r²SCAN predicts that a Ga atom (neighbours O at 1.85, 1.89, 1.92 and 2.24 Å; H at 1.65 Å; nearest metal Ga at 2.88 Å; 1.65 Å from the defect) at an O vacancy holding one H (charge 0; as H on metal; the missing O was bonded to 3 Ga; nearest metals Ga at 1.7 Å, Ga at 1.7 Å, Ga at 2.0 Å, Ga at 3.3 Å and Zn at 3.4 Å) in amorphous gallium-zinc oxide (2:1 Ga:Zn) (remark: not checked against measurements; a learned potential made the glass; this method's Ga and In couplings were 30 to 70% too small in two measured radicals; the isotropic part lacks core polarization; this form is never the stable one in HSE06) has an isotropic ⁶⁹Ga hyperfine coupling of 449 MHz, a principal ⁶⁹Ga hyperfine value (smallest in size) of 429 MHz, a principal ⁶⁹Ga hyperfine value (middle in size) of 432 MHz and a principal ⁶⁹Ga hyperfine value (largest in size) of 486 MHz.
rev-vdW-DF2 gives the ring-opening step cyclo[C(CC)CCHCHCH]* → CCHCHCHCCC* on Al/Ni-terminated NiAl(110) (remark: not checked against measurements) a reaction energy (each species adsorbed separately) of 0.63 eV.
scalar-relativistic CCSD(T) gives a neutral Na atom interacting with a neutral Pb atom in vacuum (lowest electronic state found, relative to the separate atoms) (remark: not checked against measurements) an interaction energy (0.35 Å apart) of 3747.7 eV, an interaction energy (0.4 Å apart) of 2631.2 eV, an interaction energy (0.45 Å apart) of 1890.3 eV, an interaction energy (0.5 Å apart) of 1379.5 eV, an interaction energy (0.6 Å apart) of 771.1 eV and an interaction energy (0.7 Å apart) of 460.0 eV.
HSE06 on r2SCAN geometries gives an In atom (bonded to 5 O at 2.03 to 2.19 Å) in a-InGaZnO (In:Ga:Zn = 4:2:3) (defect-free, quenched sample 4) (remark: such values missed their lab check, which had only other elements; a learned potential made the glass; the sign means little, as η is near 1) a quadrupole coupling C_Q of ¹¹⁵In of 364 MHz.
r2SCAN ΔSCF on r2SCAN+rVV10 geometries gives a surface O atom (bonded to Ga, and to Mo of the adsorbate; 0.5 Å below the adsorbate-free surface's top heavy atom; one of 2 alike) beside the adsorbed product of the step O-H* + O-MoO2Cl* → (O)2MoO2* + HCl (earlier: MoO2Cl2 binds at O-H and loses Cl as HCl) on amorphous InGaZnO4 with 6.9 OH per nm² (coverage 0.86 per nm²) (remark: its lab check passed, but had no case like this; one small patch, and a learned potential made the glass; the surface is metastable, as it has a lower form; the product may have lower forms) a core-level O 1s binding energy (from the vacuum level of the adsorbate-free surface, calibrated to one measured line) of 535.80 eV, a core-level O 1s binding-energy shift (relative to the substrate's own line) of 1.25 eV, an initial-state part of the O 1s shift (relative to the substrate's own line) of 0.86 eV and a final-state (screening) part of the O 1s shift (relative to the substrate's own line) of 0.39 eV.
r2SCAN ΔSCF gives a defect pair of substitutional boron and substitutional nitrogen (B$_\text{Si}$–N$_\text{Si}$) in diamond cubic Si (space group Fd$\bar{3}$m) (charge 0, atom: Si with 1 N at 1.84 Å and 3 Si at 2.37 to 2.43 Å, 1.8 Å from the defect) (remark: such values missed their lab check; one k-point can split like atoms by about 0.3 eV; the frozen core may make Si's shifts 10 to 20% too large) a core-level Si 2p binding-energy shift (relative to the perfect crystal) of 0.96 eV, an initial-state part of the Si 2p shift (relative to the perfect crystal) of 0.88 eV and a final-state (screening) part of the Si 2p shift (relative to the perfect crystal) of 0.08 eV.
r²SCAN gives an In atom (neighbours O at 2.06, 2.08, 2.10 and 2.16 Å; nearest metal Ga at 3.19 Å; 4.06 Å from the defect) at an O vacancy (charge +1; the missing O was bonded to 1 In, 1 Ga and 1 Zn; nearest metals Ga at 1.7 Å, Zn at 2.0 Å, In at 2.1 Å, In at 3.2 Å and Zn at 3.5 Å) in a-InGaZnO (In:Ga:Zn = 2:3:1) (remark: not checked against measurements; a learned potential made the glass; this method's Ga and In couplings were 30 to 70% too small in two measured radicals; the isotropic part lacks core polarization; this form is never the stable one in HSE06) an isotropic ¹¹⁵In hyperfine coupling of 238 MHz, a principal ¹¹⁵In hyperfine value (smallest in size) of 234 MHz, a principal ¹¹⁵In hyperfine value (middle in size) of 234 MHz and a principal ¹¹⁵In hyperfine value (largest in size) of 245 MHz.
r2SCAN with a full core hole gives an O atom (neighbours Zn at 1.93 Å (which has 4 O), Zn at 1.93 Å (4 O), Zn at 2.05 Å (4 O), In at 2.12 Å (6 O)) in amorphous In-Zn oxide (In:Zn = 1:3) (defect-free, quenched sample 4, 1 eV broadening, energy scale calibrated to ZnO's measured peak) (remark: not checked against measurements; a learned potential made the glass) a peak cross-section of the O K-edge absorption (1st of 3 peaks) of 0.95 Mb, a peak cross-section of the O K-edge absorption (2nd of 3 peaks) of 0.88 Mb and a peak cross-section of the O K-edge absorption (3rd of 3 peaks) of 0.47 Mb.
HSE06 ΔSCF on r2SCAN+rVV10 geometries predicts that a C atom (in C3H9Si; bonded to 3 H and Si; one of 2 alike) of reacted SiMe3Cl (split into C3H9Si (on Al and N) and Cl (on Al)) on bare AlN(10-10) (coverage 1.08 per nm²) (remark: not checked against measurements; other products may be lower) has a core-level C 1s binding-energy shift (relative to C bonded to 3 H and Si in gaseous SiMe3Cl) of -1.36 eV.
RPBE//rev-vdW-DF2 gives the reaction cyclo[CH2CH2CH2CH2CH2]* → cyclo[CH2CH2CH2CH2CH]* + H* on Al/Co-terminated CoAl(110) an energy of the transition state relative to the gas-phase reactant of 1.16 eV.
LAK on r2SCAN geometries predicts that an O atom (of a hydroxyl; neighbours Zn at 1.93 Å (which has 4 O), Zn at 2.05 Å (5 O), Zn at 2.06 Å (4 O); H at 0.984 Å; 0.98 Å from the defect) at interstitial H (charge +1; as a hydroxyl; nearest metals Zn at 2.3 Å, Zn at 2.6 Å, Zn at 2.6 Å, In at 2.7 Å and In at 2.8 Å) in a-InGaZnO (In:Ga:Zn = 1:1:2) (remark: such values missed their lab check; a learned potential made the glass) has a quadrupole coupling C_Q of ¹⁷O of -5.42 MHz and a field-gradient asymmetry η of 0.33.
HSE06 gives a nickel-on-silicon substitution (Ni$_\text{Si}$) in 4H-SiC (4H polytype, charge -1, spin 3/2, on the hexagonal site of Si, about C3v symmetry, nucleus: C with 3 Si at 1.85 Å and 1 Ni at 1.98 Å, 1.98 Å from the atom with the most spin, mean of 3 alike) an isotropic ¹³C hyperfine coupling a of 16.4 MHz, an axial ¹³C hyperfine coupling b (A∥ = a + 2b) of 5.98 MHz, a net spin on the atom (in its Voronoi cell) of 0.212 electrons, a net s spin on the atom (in its PAW sphere) of 0.010 electrons and a net p spin on the atom (in its PAW sphere) of 0.106 electrons.
r²SCAN predicts that a freestanding (111) thin film (t = 1.19 nm) of W (space group Im$\bar{3}$m) (13 atomic layers, 300 K, current along [10-1], by projection on atomic spheres) has a share of the ballistic conductance (layer 7 from the top) of 3.6 %.
CCSD(T)//ωB97X-D3(BJ) predicts that the exchange reaction NiCl$_{2}$(g) + BH$_{3}$(g) → NiHCl(g) + BH$_{2}$Cl(g) (remark: not checked against measurements; a large T1 diagnostic) has a reaction enthalpy at 298 K of 50.6 kJ/mol.
HSE06 ΔSCF on r2SCAN geometries gives an In atom (neighbours O at 2.04, 2.08, 2.12, 2.13 and 2.20 Å; nearest metal Zn at 2.86 Å) in amorphous indium-zinc oxide (1:5 In:Zn) (defect-free, quenched sample 2) (remark: not checked against measurements; a learned potential made the glass) a core-level In 3d binding-energy shift (relative to its element's mean in the defect-free film) of -0.58 eV.
PBE0-D3(BJ) gives gaseous Ir(guan)3 (guan: N,N'-diisopropyl-2-dimethylamidoguanidinato) a dipole moment of 0.16 D, a HOMO energy of -4.46 eV, a calculated HOMO-LUMO gap of 4.23 eV, a zero-point energy of 2294.1 kJ/mol, a standard entropy at 298 K of 1065 J/(mol K) and a harmonic wavenumber of the strongest infrared band of 1576 cm-1.
harmonic transition-state theory on rev-vdW-DF2 predicts that the reaction SiH3OCH(CH2N(CH3)2)(CH3)* → dmap* + SiH3* on Ni/Si-terminated NiSi(010) (axes b < a < c) (dmap: 1-dimethylamino-2-propoxide) (remark: this method missed its lab check on barriers; the saddle has no imaginary mode on a rigid slab; the barrier may be too low, as DFT didn't follow the whole path; it probably has a faster way to split) has a log10 of the forward rate constant in s⁻¹ (200 °C) of 12.2, a log10 of the forward rate constant in s⁻¹ (300 °C) of 12.3, a log10 of the forward rate constant in s⁻¹ (400 °C) of 12.4 and a log10 of the reaction probability per collision from the gas (300 °C) of 0.0.
scalar-relativistic LDA predicts that a neutral He atom interacting with a neutral Mg atom in vacuum (lowest electronic state found, relative to the separate atoms) (remark: not checked against measurements) has an interaction energy (1.2 Å apart) of 4.828 eV, an interaction energy (1.3 Å apart) of 3.407 eV, an interaction energy (1.4 Å apart) of 2.485 eV, an interaction energy (1.5 Å apart) of 1.867 eV, an interaction energy (1.6 Å apart) of 1.437 eV and an interaction energy (1.8 Å apart) of 0.891 eV.
HSE06 ΔSCF on r2SCAN+rVV10 geometries gives an O atom (in C6H15O3Si; bonded to C and Si; one of 2 alike) of the adsorbed product of the step O-H* + Si(OEt)4 → O-Si(OEt)3* + EtOH on a-SiO$_{2}$ functionalized with OH at 4.1 groups/nm² (coverage 0.69 per nm²) (remark: not checked against measurements; one small patch, and a learned potential made the glass; the surface is metastable, as it has a lower form; the product may have lower forms) a core-level O 1s binding-energy shift (relative to O bonded to C and Si in gaseous Si(OEt)4) of 0.20 eV.
scalar-relativistic Hartree-Fock gives a neutral Zn atom interacting with a neutral In atom in vacuum (lowest electronic state found, classical scattering by the repulsive part of the potential, by centre-of-mass energy) (remark: not checked against measurements) a momentum-transfer cross section (at 100 eV) of 4.45 Å², a momentum-transfer cross section (at 300 eV) of 2.86 Å², a momentum-transfer cross section (at 1000 eV) of 1.54 Å² and a momentum-transfer cross section (at 3000 eV) of 0.817 Å².
PBE0-D3(BJ)/SMD//B3LYP-D4 with no outer waters and a literature proton hydration energy predicts that the aqueous half-reaction [RuOF3(OH)(H2O)] + 2 e⁻ ⇌ [RuF3(OH)3]²⁻ (remark: the same calculation in ωB97M-V/SMD missed its lab check; the method's mean absolute error on like measurements is 0.38 V) has a standard reduction potential vs SHE of 1.28 V.
rev-vdW-DF2 gives ZrI3 adsorbed on Si-terminated ZrSi2(021) (axes c < a < b) (remark: this method missed its lab check) an adsorption energy (negative if bound) of -4.06 eV and a formation energy (against Zr(s), HI(g) and H2(g)) of -6.42 eV.
r²SCAN gives a Zn atom (bonded to 4 O at 1.95 to 2.04 Å) in amorphous indium-zinc oxide (2:1 In:Zn) (defect-free, quenched sample 1) (remark: such values missed their lab check; a learned potential made the glass; the sign means little, as η is near 1) a quadrupole coupling C_Q of ⁶⁷Zn of -14.3 MHz and a field-gradient asymmetry η of 0.94.
r2SCAN+rVV10 gives a shorted capacitor of polar (Pca21) Hf0.5Zr0.5O2 (001) between C-ended TiC(111) electrodes (8 cation planes thick, ordered alloy, rock-salt TiC strained to fit the film, single domain, polarization counted from cubic fluorite, planes counted from the interface that the polarization points away from) (remark: not checked against measurements; an electrode reconstructed; an interface reacted) an out-of-plane polar cation-anion offset in cation plane 2 of 0.28 Å, an out-of-plane polar cation-anion offset in cation plane 3 of 0.31 Å, an out-of-plane polar cation-anion offset in cation plane 4 of 0.31 Å, an out-of-plane polar cation-anion offset in cation plane 5 of 0.32 Å, an out-of-plane polar cation-anion offset in cation plane 6 of 0.33 Å and an out-of-plane polar cation-anion offset in cation plane 7 of 0.32 Å.